1. complex formation in water (C3H6NO3⁻ + [Ru(H2O)6]³⁺ ⇌ [Ru(C3H6NO3)(H2O)4]²⁺ + 2 H2O), ligand, in any protonation state: L-serinate: ωB97M-V/SMD//B3LYP-D4 with no outer waters (remark: this method missed its lab check; the method's mean absolute error on like measurements is 8.1 log units) log10 of the binding constant at 25 °C 30.1, standard Gibbs energy of reaction at 25 °C -171.6 kJ/mol
2. the aqueous equilibrium [Co(H2O2)(O2)(H2O)4]⁺ + HO2⁻ ⇌ [Co(HO2)(H2O2)(O2)(H2O)3] + H2O, ligand, in any protonation state: peroxide: ωB97M-V/SMD//B3LYP-D4 with no outer waters (remark: this method missed its lab check; the method's mean absolute error on like measurements is 8.1 log units; a ligand is largely a radical, so the oxidation state is only formal) log10 of the binding constant at 25 °C 10.5, standard Gibbs energy of reaction at 25 °C -59.8 kJ/mol
3. binding of Cl⁻ to [ZrCl5(H2O)]⁻ in water to give [ZrCl6]²⁻ and H2O: DLPNO-CCSD(T)/CBS//B3LYP-D4 plus ωB97M-V/SMD solvation with no outer waters (remark: the same calculation in ωB97M-V/SMD missed its lab check; the method's mean absolute error on like measurements is 9.5 log units) log10 of the binding constant at 25 °C 5.5
4. complex formation in water (C5HF6O2⁻ + [Ga(H2O)6]³⁺ ⇌ [Ga(C5HF6O2)(H2O)4]²⁺ + 2 H2O), ligand, in any protonation state: hexafluoroacetylacetonate: PBE0-D3(BJ)/SMD//B3LYP-D4 with no outer waters (remark: the same calculation in ωB97M-V/SMD missed its lab check; the method's mean absolute error on like measurements is 8.8 log units) log10 of the binding constant at 25 °C 9.9
5. reaction of [Ga(NO3)(H2O)5]²⁺ with NO3⁻ in water to give [Ga(NO3)2(H2O)4]⁺ and H2O, ligand, in any protonation state: nitrate: PBE0-D3(BJ)/SMD//B3LYP-D4 with no outer waters (remark: the same calculation in ωB97M-V/SMD missed its lab check; the method's mean absolute error on like measurements is 8.8 log units) log10 of the binding constant at 25 °C 1.8
6. [CoF2(H2O)4] + F⁻ = [CoF3(H2O)3]⁻ + H2O in water: r²SCAN-D4/SMD//B3LYP-D4 with 12 explicit outer waters (remark: the same calculation in ωB97M-V/SMD missed its lab check; the method's mean absolute error on like measurements is 1.9 log units) log10 of the binding constant at 25 °C 2.1
7. reaction of [Ni(H2O)6]²⁺ with CN⁻ in water to give [Ni(CN)(H2O)5]⁺ and H2O, ligand, in any protonation state: cyanide: PBE0-D3(BJ)/SMD//B3LYP-D4 with no outer waters (remark: the same calculation in ωB97M-V/SMD missed its lab check; the method's mean absolute error on like measurements is 8.8 log units) log10 of the binding constant at 25 °C 13.5
8. [Y(H2O)8]³⁺(aq) + Cl⁻(aq) ⇌ [YCl(H2O)7]²⁺(aq) + H2O: ωB97M-V/SMD//B3LYP-D4 with 12 explicit outer waters (remark: this method missed its lab check; the method's mean absolute error on like measurements is 1.8 log units; a species may have a lower form) log10 of the binding constant at 25 °C -1.0, standard Gibbs energy of reaction at 25 °C 5.8 kJ/mol
9. the aqueous equilibrium [Co(H2O)6]²⁺ + NH3 ⇌ [Co(NH3)(H2O)5]²⁺ + H2O: ωB97M-V/SMD//B3LYP-D4 with 12 explicit outer waters (remark: this method missed its lab check; the method's mean absolute error on like measurements is 1.8 log units) log10 of the binding constant at 25 °C 5.0, standard Gibbs energy of reaction at 25 °C -28.4 kJ/mol
10. complexation reaction [ScCl(H2O)7]²⁺ + Cl⁻ → [ScCl2(H2O)5]⁺ + 2 H2O in water: LC-ωPBE-D3(BJ)/SMD//B3LYP-D4 with no outer waters (remark: the same calculation in ωB97M-V/SMD missed its lab check; the method's mean absolute error on like measurements is 8.8 log units) log10 of the binding constant at 25 °C 10.1
11. ligand exchange [Ni(H2O)6]²⁺ + C4H5NO4²⁻ ⇄ [Ni(C4H5NO4)(H2O)3]⁰ + 3 H2O in aqueous medium, ligand, in any protonation state: L-aspartate: PBE0-D3(BJ)/SMD//B3LYP-D4 with 12 explicit outer waters (remark: the same calculation in ωB97M-V/SMD missed its lab check; the method's mean absolute error on like measurements is 2.2 log units) log10 of the binding constant at 25 °C 15.2
12. ligand substitution reaction [Fe(NH3)5(H2O)]³⁺ + NH3 → [Fe(NH3)6]³⁺ + H2O in water: PBE0-D3(BJ)/SMD//B3LYP-D4 with 12 explicit outer waters (remark: the same calculation in ωB97M-V/SMD missed its lab check; the method's mean absolute error on like measurements is 2.2 log units) log10 of the binding constant at 25 °C 3.5
13. binding of Cl⁻ to [CoCl4(H2O)2]⁻ in water to give [CoCl5(H2O)]²⁻ and H2O: ωB97M-V/C-PCM//B3LYP-D4 with no outer waters (remark: the same calculation in ωB97M-V/SMD missed its lab check; a closed shell was kept, though an open one is lower; a structure keeps a stray imaginary mode; a species may have a lower form) log10 of the binding constant at 25 °C -1.4
14. the aqueous equilibrium [SbCl3(H2O)] + Cl⁻ ⇌ [SbCl4(H2O)]⁻: r²SCAN-D4/SMD//B3LYP-D4 with 12 explicit outer waters (remark: the same calculation in ωB97M-V/SMD missed its lab check; the method's mean absolute error on like measurements is 1.9 log units) log10 of the binding constant at 25 °C 0.1
15. aqueous equilibrium [MnF3(H2O)3]⁻ + F⁻ ⇌ [MnF4]²⁻ + 3 H2O: PBE0-D3(BJ)/SMD//B3LYP-D4 with no outer waters (remark: the same calculation in ωB97M-V/SMD missed its lab check; the method's mean absolute error on like measurements is 8.8 log units) log10 of the binding constant at 25 °C 12.9
16. the aqueous equilibrium [Cu(H2O)4]⁺ + N2H4 ⇌ [Cu(N2H4)(H2O)2]⁺ + 2 H2O, ligand, in any protonation state: hydrazine: ωB97M-V/C-PCM//B3LYP-D4 with no outer waters (remark: the same calculation in ωB97M-V/SMD missed its lab check) log10 of the binding constant at 25 °C 5.0